SevenNet-l3i5 (machine-learned potential) gives ordered In₀.₂₅Ga₀.₇₅P₀.₅As₀.₅(010) (space group Cm, #8) (4.0-Å-thick slab) a surface energy of 0.49 J/m2. GGA-PBEsol gives half-Heusler HfPtGe(110) (6.5-Å-thick slab) a surface energy of 2.17 J/m2. PET-OMAD-S (machine-learned potential) gives La₄N₃H₃(100) (space group P2/m, #10) (18.0-Å-thick slab) a surface energy of 0.52 J/m2. PBE+D3 predicts that ordered InAs₀.₈Sb₀.₂(100) (space group I-4m2, #119) (6.6-Å-thick slab) (remark: doubtful: it includes the strain energy of another functional's geometry) has a surface energy of 0.64 J/m2. GGA-PBEsol predicts that Sr₂OS(11-20) (space group R-3m, #166) (7.8-Å-thick slab) has a surface energy of 0.70 J/m2. MEAM (force field) gives the (001) surface of NiCu2 (space group I4/mmm) (15.8 Å film) a surface energy of 1.39 J/m2. GGA-PBEsol predicts that ordered Hg₀.₅Zn₀.₅Se(10-10) (space group P6₃mc, #186) (10.8-Å-thick slab) has a surface energy of 0.28 J/m2. GGA-PBE predicts that tetragonal hafnia(100) (7.2-Å-thick slab) has a surface energy of 0.94 J/m2. DFT-LDA gives titanium dioxide(001) (space group Pnma, #62) (4.5-Å-thick slab) (remark: doubtful: it includes the strain energy of another functional's geometry) a surface energy of 1.08 J/m2. In experiments on TiO2 (rutile, P42/mnm), the mean surface energy is 2.2 J/m² (anhydrous surface). r2SCAN meta-GGA gives rubidium carbonate(10-11) (space group P6₃/mcm, #193) (6.1-Å-thick slab) a surface energy of 0.27 J/m2. GGA-PBEsol gives FeMoSi₂(001) (space group P2₁, #4) (4.7-Å-thick slab) a surface energy of 2.63 J/m2. MACE-MPA-0 (machine-learned potential) gives γ-iron disilicide(111) (15.6-Å-thick slab) a surface energy of 1.17 J/m2. GGA-PBE predicts that C54 titanium disilicide(010) (4.1-Å-thick slab) (remark: doubtful: it includes the strain energy of another functional's geometry) has a surface energy of 1.91 J/m2. PET-MAD-S 1.6+D3(BJ) (machine-learned potential) predicts that lutetium fluoride(0001) (space group P-3c1, #165) (10.3-Å-thick slab) has a surface energy of 0.77 J/m2. GGA-PBEsol predicts that TaPtAl₂(010) (space group Pmc2₁, #26) (17.0-Å-thick slab) has a surface energy of 2.50 J/m2. DFT-LDA gives rock-salt titanium nitride(001) (space group Fm-3m, #225) (16.8-Å-thick slab) a surface energy of 1.70 J/m2. PBE+D3 gives beta-LiPb(110) (12.4-Å-thick slab) (remark: doubtful: it includes the strain energy of another functional's geometry) a surface energy of 0.65 J/m2. DFT-LDA predicts that magnesium germanium nitride(11-20) (space group R3m, #160) (8.0-Å-thick slab) (remark: doubtful: it includes the strain energy of another functional's geometry) has a surface energy of 1.43 J/m2. GGA-PBEsol gives TaWGe₂Si₂(010) (space group Amm2, #38) (7.0-Å-thick slab) a surface energy of 2.21 J/m2. PET-OMAD-S (machine-learned potential) predicts that TiTaSi₂(11-20) (space group P-6m2, #187) (4.4-Å-thick slab) has a surface energy of 1.98 J/m2. PET-OMAD-S (machine-learned potential) predicts that ordered Ta₀.₅Nb₀.₅As₀.₅P₀.₅(010) (space group Imm2, #44) (5.1-Å-thick slab) has a surface energy of 2.67 J/m2. GGA-PBEsol predicts that L12 scandium trialuminide(111) (11.8-Å-thick slab) has a surface energy of 1.40 J/m2. PET-OMat-S (machine-learned potential) predicts that Hf₄NiP(101) (space group P4/mcc, #124) (8.0-Å-thick slab) has a surface energy of 1.70 J/m2. EAM (force field) predicts that ruthenium(111) (space group Fm-3m, #225) (15.2-Å-thick slab) has a surface energy of 2.67 J/m2. MACE-MPA-0 (machine-learned potential) gives ordered GaP₀.₄As₀.₄Sb₀.₂(11-20) (space group R3m, #160) (4.1-Å-thick slab) a surface energy of 0.49 J/m2. GGA-PBE predicts that the (110) surface of BiTaO4 (space group I41/amd) (5.3 Å film) has a surface energy of 0.49 J/m2. MACE-MPA-0 (machine-learned potential) predicts that FeB-type titanium monosilicide(100) (12.9-Å-thick slab) has a surface energy of 2.30 J/m2. PET-MAD-S 1.6 (machine-learned potential) gives HfMoO₅(100) (space group Pmn2₁, #31) (9.6-Å-thick slab) a surface energy of 0.36 J/m2. GGA-PBE gives cubic sodium bismuthide(110) (10.7-Å-thick slab) (remark: doubtful: it includes the strain energy of another functional's geometry) a surface energy of 0.36 J/m2. GGA-PBE predicts that the (110) surface of MnP-type NiSi (space group Pnma) (8.4 Å film) (remark: doubtful: it includes the strain energy of another functional's geometry) has a surface energy of 1.99 J/m2. revPBE predicts that a (110)-oriented surface of vaesite (nickel disulfide) (7.8-Å-thick slab) (remark: doubtful: it includes the strain energy of another functional's geometry) has a surface energy of 0.30 J/m2. PBEsol+D3(BJ) predicts that ordered Sn₀.₅Si₀.₅O₂(100) (space group P-42₁m, #113) (9.1-Å-thick slab) (remark: doubtful: it includes the strain energy of another functional's geometry) has a surface energy of 1.51 J/m2.